- Ba-Ca-Y-Fe compound Ba$_{7}$CaYFe (space group R$\bar{3}$m, #166): DFT (r2SCAN) volume per atom 54.3 Å3/atom